Task: estimate the r²SCAN result for SmGa2 [P6/mmm].
Answer: Re(ε) at 633 nm 7.6 and ε$_2$ at 633 nm 8.5

Task: estimate the r²SCAN+rVV10 shifted to the HSE06 gap result for NpCuBa$_2$S$_5$ [Cmc2$_1$, orthorhombic].
Answer: long-wavelength refractive index 3.07, optical permittivity ε$_{opt}$ 9.41, real part of the complex refractive index at 589 nm 2.35, long-wavelength birefringence 0.381, birefringence at a wavelength of 589 nm 0.298 and direct optical absorption onset E$_{onset}$ at 1 μm⁻¹ 0.80 eV

Task: estimate the r²SCAN+rVV10 result for InNa$_3$Rb$_2$I$_6$ [C2/m, monoclinic].
Answer: V/N 39.0 Å³ per atom

Q: What does r²SCAN give for AlZn$_2$La$_8$ [C2/m, monoclinic]?
A: The ΔE$_f$ is -0.20 eV per atom.

Task: estimate the r²SCAN result for Al$_7$Fe$_2$MgLa [Pbam, orthorhombic].
Answer: net spin moment 0.00 μB per atom

Q: What does r²SCAN shifted to the HSE06 gap give for BiCmO$_3$ [C2/m, monoclinic]?
A: The direct optical absorption onset E$_{onset}$ at 1 μm⁻¹ is 3.26 eV, the calculated absorption onset energy minus bandgap is 0.32 eV, the direct optical absorption onset E$_{onset}$ at 10 μm⁻¹ is 4.34 eV, the coefficient of direct absorption for 589 nm light is 0.00 per μm and the theoretical maximum power conversion efficiency of a 0.5 μm thick solar cell from direct absorption is 2.5 %.

Q: What does r²SCAN give for C15 Fe$_2$Lu?
A: The calculated VBM–CBM gap is 0.00 eV.

Task: estimate the r²SCAN+U result for Cs2MnNpO6 [I4/mmm].
Answer: occupation n_5p per Cs atom 5.9, occupied Cs 5p band centre relative to the VBM -7.11 eV, occupation n_3d per Mn atom 4.9, occupied Mn 3d band centre relative to the VBM -3.69 eV, occupation n_6d per Np atom 1.8 and occupied Np 6d band centre relative to the VBM -3.91 eV

Q: What does r²SCAN give for Pt$_2$Mn [I4$_1$/amd, tetragonal]?
A: The bulk modulus K is 206 GPa.

Task: estimate the r²SCAN result for Sn$_4$Sr$_{12}$N$_3$ [P4/mmm, tetragonal].
Answer: electron population outside the atomic regions per formula unit 0.42

Task: estimate the r²SCAN result for Sc$_5$Ge$_3$ [I4/mcm, tetragonal].
Answer: ΔE$_f$ -0.83 eV per atom

Task: estimate the r²SCAN+rVV10 result for Pt$_2$PdRb$_2$S$_4$ [Fmmm, orthorhombic].
Answer: shortest Pt–S distance 2.35 Å, shortest Pd–S distance 2.36 Å and shortest Rb–S distance 3.47 Å

Q: What does HSE06 give for NiBO3 [R-3c]?
A: The calculated VBM–CBM gap is 0.00 eV.

Task: estimate the r²SCAN+rVV10 shifted to the HSE06 gap result for K2LiCdBr5 [Cmc21].
Answer: long-wavelength refractive index 1.78, optical permittivity ε$_{opt}$ 3.17, real part of the complex refractive index at 589 nm 1.82, long-wavelength birefringence 0.027, birefringence at a wavelength of 589 nm 0.030 and Abbe number V$_d$ 30

Task: estimate the r²SCAN result for Ba3Ca4 [I4/mmm].
Answer: V/N 53.1 Å³ per atom

Q: What does r²SCAN give for Sc3Zr2In4 [C2/m]?
A: The shortest Sc–In distance is 3.02 Å and the shortest Zr–In distance is 3.07 Å.

Q: What does r²SCAN give for Sc2MoRu5B2 [P4/mbm]?
A: The electric field gradient V$_{zz}$ at Sc is 2.04 ×10²¹ V/m², the Sc-site field-gradient asymmetry parameter is 0.89, the magnitude of C$_Q$(Sc) is 10.8 MHz, the frequency of the uppermost Sc NQR line is 2.13 MHz, the electric field gradient V$_{zz}$ at Mo is -3.56 ×10²¹ V/m² and the Mo-site field-gradient asymmetry parameter is 0.00.

Task: estimate the r²SCAN result for Ni$_3$FeCa$_2$As$_4$ [P$\bar{4}$m2, tetragonal].
Answer: occupation n_4p per As atom 4.1 and occupied As 4p band centre relative to E$_F$ -4.04 eV

Q: What does r²SCAN shifted to the HSE06 gap give for TiK2O2Se [No. 15]?
A: The direct optical absorption onset E$_{onset}$ at 1 μm⁻¹ is 3.67 eV, the calculated absorption onset energy minus bandgap is 0.36 eV, the direct optical absorption onset E$_{onset}$ at 10 μm⁻¹ is 3.83 eV, the coefficient of direct absorption for 589 nm light is 0.00 per μm and the theoretical maximum power conversion efficiency of a 0.5 μm thick solar cell from direct absorption is 0.7 %.

Task: estimate the r²SCAN result for MoKO$_2$F$_3$ [Imma, orthorhombic].
Answer: occupation n_2p per F atom 5.6 and occupied F 2p band centre relative to the VBM -3.00 eV

Q: What does r²SCAN give for La4O4Se3 [Amm2]?
A: The mean Bader charge on lanthanum atoms is 2.05 e, the mean Bader charge on oxygen atoms is -1.36 e and the mean Bader charge on selenium atoms is -0.92 e.

Task: estimate the HSE06 result for columbite Nb$_2$CuO$_6$.
Answer: largest sphere-integrated Cu moment magnitude 0.77 μB

Task: estimate the r²SCAN+U result for Mn$_2$LiSbO$_6$ [R3, rhombohedral].
Answer: occupation n_3d per Mn atom 4.9, occupied Mn 3d band centre relative to the VBM -3.74 eV, occupation n_5s per Sb atom 0.7, occupied Sb 5s band centre relative to the VBM -9.01 eV, occupation n_5p per Sb atom 1.0 and occupied Sb 5p band centre relative to the VBM -5.83 eV

Q: What does r²SCAN give for Ga$_2$Pu [P6/mmm, hexagonal]?
A: The electric field gradient V$_{zz}$ at Ga is 0.40 ×10²¹ V/m², the Ga-site field-gradient asymmetry parameter is 0.00, the magnitude of C$_Q$(Ga) is 1.67 MHz and the frequency of the uppermost Ga NQR line is 0.835 MHz.